DFT results

elementary step CH$_2$C* → CHC* + H* on I-covered Ir(111) with 3.9 preadsorbed I atoms per nm², periodic surface cell of 1.03 square nanometres; rev-vdW-DF2; C-H distance in the transition state (breaking bond): 1.64 Å; magnitude of the transition state's imaginary frequency (rigid slab): 1007 cm-1; net Bader charge on the adsorbate in the transition state: -0.45 e; zero-point correction to the forward barrier: -0.21 eV
gaseous Ge(OH)4; PBE0-D3(BJ); dipole moment: 0.02 D; HOMO energy: -9.30 eV; computed HOMO-LUMO gap: 8.38 eV; zero-point energy: 145.9 kJ/mol; standard entropy at 298 K: 354 J/(mol K); harmonic wavenumber of the strongest infrared band: 3900 cm-1
OH-terminated amorphous HfO$_2$ (6.7 OH nm⁻²), full inhibitor layer of pinacolborane (bound by HBpin + H* → BC6H12O2* + H2), lateral cell area 1.19 nm², 3.3 molecules per square nanometre; r2SCAN+rVV10 (remark: one patch of a glass that a learned potential made; sensitive to the site; the full layer is bonded otherwise than a lone molecule); diameter of the widest opening once the most weakly held molecule is removed: 3.5 Å; fraction of the surface covered by the molecules' van der Waals spheres: 1; diameter of the widest opening: 0.3 Å; mean height of the molecules' top atoms above the surface: 4.9 Å
RuO adsorbed on Ru(0001); rev-vdW-DF2 (remark: this method missed its lab check); formation energy (against Ru(s), H2O(g) and H2(g)): 1.22 eV
OH-terminated amorphous SiO$_2$ (4.1 OH nm⁻²), reaction O-[C2H6ClSi]* + Ru(EtCp)2 → O-Ru(EtCp)* + [C2H6ClSi]EtCp (Ru(EtCp)2 = bis(ethylcyclopentadienyl)ruthenium) at a full inhibitor layer of dichlorodimethylsilane (bound by SiMe2Cl2 + H* → SiC2H6Cl* + HCl; 2.8 per nm²), A = 1.45 nm², P = 10 Pa; transition-state theory on r2SCAN+rVV10 (remark: not checked against measurements; from a constrained structure, not a true saddle; one patch of a glass that a learned potential made; the final products' energy is unknown; the slab has a lower form; with estimated vibrations); log10 of the net rate per site in s⁻¹, ignoring competing reactions (150 °C): -56.8; log10 of the net rate per site in s⁻¹, ignoring competing reactions (250 °C): -46.6; log10 of the net rate per site in s⁻¹, ignoring competing reactions (350 °C): -39.6
bixbyite In$_2$O$_3$, Li-for-In substitution (Li$_{In}$), In site with C2 symmetry, charge state -2; HSE06 (remark: rough, as an atom is too loosely held to be harmonic); stretching force constant between Li and O (the 2 nearest O): 0.3 eV/Å²; stretching force constant between Li and O (the 3rd to 4th nearest O): -1.0 eV/Å²; stretching force constant between Li and O (the 5th to 6th nearest O): -1.0 eV/Å²
reaction Al(C2H5)2(acac)* → Al(C2H5)(acac)* + C2H5* on Al/Sc-terminated Al3Sc(111), acac: acetylacetonate; optB88-vdW//rev-vdW-DF2 (remark: the same calculation in rev-vdW-DF2 missed its lab check); activation barrier from the adsorbed reactant: 1.10 eV; energy of the transition state relative to the gas-phase reactant: -0.45 eV
β-Si$_3$N$_4$, vacancy–Al complex (V$_{N}$–Al$_{Si}$), most favourable atomic arrangement for each defect charge; DD-r2SCAN (remark: not checked against measurements); relaxation volume (charge +2, Fermi level at the valence band top): 9.4 Å³; relaxation volume (charge +2, Fermi level at the conduction band bottom): 13.9 Å³; slope of the formation energy with tensile biaxial strain in the (001) plane (charge +2, Fermi level at the valence band top): -353 meV/%; slope of the formation energy with tensile strain under uniaxial stress along [100] (charge +2, Fermi level at the valence band top, minimum over orientations): -138 meV/%; slope of the formation energy with tensile strain under uniaxial stress along [100] (charge +2, Fermi level at the valence band top, maximum over orientations): -72 meV/%
ZnO (zinc oxide) (P6$_3$mc, hexagonal), slip on (10$\bar{1}$0) with slip vector [0001], d = 1.87 Å between the atomic planes on either side of the cut; r²SCAN; slip vector length: 5.212 Å
amorphous Ga-Zn oxide (Ga:Zn = 1:2), Zn atom (bonded to 5 O; 2.57 Å from the defect) at interstitial H (charge -1; as a hydroxyl; nearest metals Ga at 2.4 Å, Zn at 2.5 Å, Zn at 2.5 Å, Zn at 2.6 Å and Zn at 3.0 Å); r²SCAN (remark: such values missed their lab check; a learned potential made the glass; it may ionize in a larger cell; metals trap two of the electrons, and in HSE06 such forms are almost never as stable as charge +1); quadrupole coupling C_Q of ⁶⁷Zn: 23.7 MHz; field-gradient asymmetry η: 0.24
amorphous 10:1:1 indium-gallium-zinc oxide, In atom (bonded to 6 O at 2.09 to 2.30 Å), no defects, quench #3; LAK on r2SCAN geometries (remark: such values missed their lab check, which had only other elements; a learned potential made the glass); quadrupole coupling C_Q of ¹¹⁵In: 184 MHz
gaseous Hf(NMe2)4(thf), thf: tetrahydrofuran; PBE0-D3(BJ); dipole moment: 3.84 D; HOMO energy: -5.17 eV; computed HOMO-LUMO gap: 4.81 eV; zero-point energy: 1165.9 kJ/mol; standard entropy at 298 K: 735 J/(mol K); harmonic wavenumber of the strongest infrared band: 2943 cm-1
zinc-blende Ge$_{0.5}$Si$_{0.5}$, In-for-Ge substitution (In$_{Ge}$), ordered cell, defect charge -1, defect density 1e20 cm⁻³, scattering by free carriers not included; HSE06 (partly with r2SCAN force constants) + T-matrix and Boltzmann transport (remark: the same calculation in r2SCAN missed its lab check on dopants that give free carriers; the real, disordered material conducts heat much less well); reduction of the lattice thermal conductivity at 300 K: 52 %; added thermal resistivity at 300 K: 8.2 m K/kW
F on O's site in amorphous In-Zn oxide (In:Zn = 5:1), Fermi level at the conduction band minimum, against ½F2 and ½O2; DD-PBE0 (remark: a learned potential made the glass; not checked against measurements; some sites trap no further electrons); standard deviation over sites of the formation energy (charge +1): 0.23 eV
Ag-for-Ta substitution in amorphous Ta$_{50}$C$_{25}$N$_{25}$, site-averaged; PBEsol on r2SCAN geometries (remark: not checked against measurements; a learned potential made the glass); substitution energy (against bulk Ag and bulk Ta): 2.93 eV
single interstitial W atom in a-W$_4$N, relaxed from the largest voids, site-averaged; r²SCAN (remark: this method missed its lab check; a learned potential made the glass; single hops understate the barrier to diffusion); barrier of the easiest single hop: 1.42 eV; solution energy at the easiest hop's saddle (against bulk W): 3.17 eV
intermetallic PtAl$_2$ (Fm$\bar{3}$m, cubic), Al vacancy (V$_{Al}$); r2SCAN + dilute-defect thermodynamics (remark: not checked against measurements); effective formation energy at low temperature (stoichiometric crystal): 2.05 eV
reactant complex of the gas-phase reaction HfCpCl3 + Si(NH2)4 → Hf(NHSi(NH2)3)CpCl2 + HCl, singlet; second reactant: a molecular model of an amino group; surface modeled: silicon nitride; r2SCAN-D4//ωB97X-D3(BJ) (remark: not checked against measurements); enthalpy at 298 K relative to the separated reactants: -115.8 kJ/mol
intermetallic NiAl (Pm$\bar{3}$m, cubic), (110)[001] shear loading, all other σ$_{ij}$ = 0; r²SCAN; stiffness of the softest long-wavelength acoustic wave (at 14% shear strain): 16.4 GPa; stiffness of the softest long-wavelength acoustic wave (at 17.5% shear strain): 5.4 GPa
amorphous In-Ga-Zn oxide (In:Ga:Zn = 5:1:3), Zn atom (bonded to 5 O; 2.62 Å from the defect) at interstitial H (charge -1; as a hydroxyl; nearest metals Zn at 2.3 Å, Zn at 2.6 Å, Zn at 2.6 Å, In at 2.7 Å and Ga at 3.0 Å); r²SCAN (remark: not checked against measurements; a learned potential made the glass; it may ionize in a larger cell; metals trap two of the electrons, and in HSE06 such forms are almost never as stable as charge +1; without the cell's charged background, about 0.2 eV higher per unit of positive charge; with the core hole its sign may differ); initial-state Zn 1s binding-energy shift (relative to its element's mean in the defect-free film): 0.01 eV; initial-state Zn 1s binding-energy shift (relative to the same atom without the defect): -0.02 eV
anatase-type TiO$_2$, (001) film strained 50% of the way to the lattice of CaRuO3, space group I41/amd, the ideal anatase cell's axes a ≤ b, single domain at 0 K and fixed strain; r2SCAN+rVV10 with PBEsol's Born charges and ε∞ (remark: this method missed its lab check); permittivity between fields of ±1 MV/cm (normal to the film): 27.6; polarization induced by 1 MV/cm (normal to the film): 2.35 μC/cm²; energy density stored at 1 MV/cm (normal to the film): 1.18 J/cm³
clean (111) surface of platinum, one impact of a neutral 6.8 eV Xe atom, incident angle 45° (0° = normal), undeflected path 1.72 Å from one Pt and 1.99 Å from a second, both in the top layer, sample at 0 K, depths referenced to the topmost host atom, negative outward; r2SCAN molecular dynamics (remark: one trajectory, not a mean); depth of the projectile (at 1.3 fs): -4.31 Å; depth of the projectile (at 24 fs): -3.80 Å; depth of the projectile (at 44.4 fs): -3.33 Å; depth of the projectile (at 64.9 fs): -2.87 Å; depth of the projectile (at 85.7 fs): -2.42 Å; depth of the projectile (at 108.5 fs): -2.05 Å
LuSi (lutetium silicide) (Cmcm, orthorhombic), randomly distributed Si vacancies, concentration 12% on the silicon sublattice, 6.2 per 100 sites overall, frozen ions, orientationally averaged; LDA + Kubo-Greenwood on PBEsol geometries (remark: not checked against measurements); residual resistivity: 127 μΩ cm; residual resistivity per defect concentration: 20 μΩ cm per % of sites
the gas-phase reaction Rh(C2H4)2Cp → Rh(C2H4)2 + Cp; ωB97M-V//PBE0-D3(BJ) in PySCF (remark: not checked against measurements; unsure, as CCSD(T) disagrees); reaction enthalpy at 298 K: 327.9 kJ/mol